First-principles data

trigonal S2Se3TeZn6 (space group P3m1), +1.5% [0001]/[1-100] shear strain; HSE06@PBE; calculated electronic band gap 1.17 eV
tetragonal Mg2O6TiZr (space group P4/mmm); r2SCAN+rVV10; volume per atom 12.3 A^3/atom